{"compound": "ordered AlSe₀.₅S₀.₅", "system": "neutral selenium-site vacancy in a sheet, 36-atom cell, from the pure elements", "method": "r2SCAN meta-GGA", "remark": "doubtful: it includes the strain energy of another functional's geometry", "formation energy E_f [eV]": 3.07}
{"compound": "HfMo2", "space_group": "Fd-3m", "system": "neutral Mo-on-Hf antisite, 24-atom cell, Mo-rich", "method": "PET-OMat-S (machine-learned potential)", "formation energy E_f [eV]": 0.93}
{"compound": "rock-salt TaC", "space_group": "Fm3̄m, No. 225", "system": "neutral tantalum-site vacancy, 32-atom cell, Ta-rich", "method": "PET-OMat-S (machine-learned potential)", "formation energy E_f [eV]": 3.52}
{"compound": "Mg₃Cd₅Se₂Te₆", "space_group": "R3m, No. 160", "system": "neutral magnesium antisite on the cadmium site (site 2 of 5), 48-atom cell, from the pure elements", "method": "DFT-LDA", "formation energy E_f [eV]": -0.96}
{"compound": "CuPt-ordered InGaAs2", "space_group": "R3m", "system": "neutral In vacancy, 28-atom cell, from the pure elements", "method": "GGA-PBE", "remark": "doubtful: it includes the strain energy of another functional's geometry", "formation energy E_f [eV]": 2.34}
{"compound": "In₂Ga₃AlN₆", "space_group": "P3m1, No. 156", "system": "neutral nitrogen-site vacancy (site 1 of 6), 48-atom cell, from the pure elements", "method": "PET-OMat-S (machine-learned potential)", "formation energy E_f [eV]": 2.13}
{"compound": "Mg₂ZnO₃", "space_group": "Cc, No. 9", "system": "neutral zinc-site vacancy, 36-atom cell, from the pure elements", "method": "MACE-MPA-0 (machine-learned potential)", "formation energy E_f [eV]": 4.50}
{"compound": "InGaAl₄As₆", "space_group": "P2, No. 3", "system": "neutral indium interstitial, 24-atom cell, from the pure elements", "method": "WC", "remark": "doubtful: it includes the strain energy of another functional's geometry", "formation energy E_f [eV]": 2.89}
{"compound": "cubic Ti₂C", "system": "neutral titanium-site vacancy, 24-atom cell, C-rich", "method": "r2SCAN meta-GGA", "formation energy E_f [eV]": 3.84}
{"compound": "Si4C3Ge", "space_group": "Amm2", "system": "neutral Ge interstitial, 48-atom cell, from the pure elements", "method": "GGA-PBEsol", "formation energy E_f [eV]": 4.16}
{"compound": "SnSi4C5", "space_group": "P3m1", "system": "neutral Sn-on-Si antisite (site 4 of 4), 30-atom cell, from the pure elements", "method": "DFT-LDA", "remark": "doubtful: it includes the strain energy of another functional's geometry", "formation energy E_f [eV]": 2.05}
{"compound": "Pt₃PdGeSi₃", "space_group": "Pm, No. 6", "system": "neutral platinum-site vacancy (next to 1 Ge, 2 Pd, 2 Pt and 5 Si), 32-atom cell, from the pure elements", "method": "GGA-PBEsol", "formation energy E_f [eV]": 2.24}
{"compound": "Mn₂Co₂₁B₆", "space_group": "Fm3̄m, No. 225", "system": "neutral cobalt-site vacancy (12-fold site), 29-atom cell, from the pure elements", "method": "GGA-PBE", "formation energy E_f [eV]": 0.94}
{"compound": "Cd3SSe2", "space_group": "I-4m2", "system": "neutral Cd interstitial, 30-atom cell, from the pure elements", "method": "PET-OMat-S (machine-learned potential)", "formation energy E_f [eV]": 1.92}
{"compound": "MgY", "space_group": "P6̄m2, No. 187", "system": "neutral yttrium-site vacancy (next to 3 Mg and 9 Y), 24-atom cell, Mg-rich", "method": "PET-OMat-S (machine-learned potential)", "formation energy E_f [eV]": 1.25}
{"compound": "Hf₃TaSi₈", "space_group": "C222, No. 21", "system": "neutral silicon-site vacancy (next to 4 Hf, 9 Si and 1 Ta), 24-atom cell, from the pure elements", "method": "r2SCAN meta-GGA", "formation energy E_f [eV]": 2.12}